SrZnSn2 (space group Cmcm)
functional: r²SCAN
ρ: 5.91 g/cm3
formation energy ΔEcp relative to the most competing phases: 29 meV/atom
atomization energy per atom: 2.90 eV atom⁻¹
electronic density of states at the Fermi level N(EF): 0.26 per eV per atom

MoZn7 (space group Fm-3m)
functional: r²SCAN
ρ: 8.02 g/cm3
formation energy ΔEcp relative to the most competing phases: 23 meV/atom
atomization energy per atom: 2.00 eV atom⁻¹
electronic density of states at the Fermi level N(EF): 0.27 per eV per atom

Fe8Co2Cu (space group C2/m)
functional: r²SCAN
ρ: 8.16 g/cm3
formation energy ΔEcp relative to the most competing phases: 72 meV/atom
atomization energy per atom: 4.63 eV atom⁻¹
electronic density of states at the Fermi level N(EF): 0.53 per eV per atom

Sc5SbTe5 (space group C2/m)
functional: rev-vdW-DF2
ρ: 5.54 g/cm3
formation energy ΔEcp relative to the most competing phases: 24 meV/atom
electronic density of states at the Fermi level N(EF): 0.43 per eV per atom

Ba4Ir2O9 (space group P63/mmc)
functional: r²SCAN
ρ: 7.20 g/cm3
formation energy ΔEcp relative to the most competing phases: 23 meV/atom
atomization energy per atom: 5.28 eV atom⁻¹
electronic density of states at the Fermi level N(EF): 0.41 per eV per atom

Ti3GeC2 (space group P63/mmc)
functional: r²SCAN
ρ: 5.42 g/cm3
formation energy ΔEcp relative to the most competing phases: -9 meV/atom
atomization energy per atom: 6.48 eV atom⁻¹
electronic density of states at the Fermi level N(EF): 0.33 per eV per atom
measured: density = 5.55 g/cm³

CoNi3Si4 (space group P21/m)
functional: r²SCAN
ρ: 6.11 g/cm3
formation energy ΔEcp relative to the most competing phases: 9 meV/atom
atomization energy per atom: 5.14 eV atom⁻¹
electronic density of states at the Fermi level N(EF): 0.26 per eV per atom

Ba2SeO5 (space group Pnma)
functional: r²SCAN
ρ: 5.76 g/cm3
formation energy ΔEcp relative to the most competing phases: 36 meV/atom
atomization energy per atom: 4.66 eV atom⁻¹

Zn5In2Te8 (space group P2)
functional: r²SCAN+rVV10
ρ: 5.69 g/cm3
formation energy ΔEcp relative to the most competing phases: 14 meV/atom
atomization energy per atom: 2.72 eV atom⁻¹

Al2BiSb (space group I-42d)
functional: optB86b-vdW
ρ: 5.15 g/cm3

PbBi6Te10 (space group R-3m)
functional: r²SCAN+rVV10
ρ: 7.63 g/cm3
formation energy ΔEcp relative to the most competing phases: -1 meV/atom
atomization energy per atom: 2.82 eV atom⁻¹

CaGeTe2 (space group R-3m)
functional: r²SCAN
ρ: 5.10 g/cm3
formation energy ΔEcp relative to the most competing phases: 108 meV/atom
atomization energy per atom: 3.51 eV atom⁻¹

Cd2ZnS3 (space group Cmc21)
functional: r²SCAN
ρ: 4.60 g/cm3
formation energy ΔEcp relative to the most competing phases: 4 meV/atom
atomization energy per atom: 2.94 eV atom⁻¹

BaMg2(PO4)2 (space group P-3)
functional: r²SCAN
ρ: 3.13 g/cm3
formation energy ΔEcp relative to the most competing phases: 26 meV/atom
atomization energy per atom: 5.63 eV atom⁻¹

CaLa2GeO6 (space group R-3)
functional: r²SCAN+rVV10
ρ: 6.23 g/cm3
formation energy ΔEcp relative to the most competing phases: 34 meV/atom
atomization energy per atom: 6.36 eV atom⁻¹

stannite Ag2ZnSnS4
functional: r²SCAN
ρ: 4.78 g/cm3
formation energy ΔEcp relative to the most competing phases: 20 meV/atom
atomization energy per atom: 3.27 eV atom⁻¹
measured: Ag2ZnSnS4 (pirquitasite, I-4): density = 4.822 g/cm³ (X-ray density, natural mineral)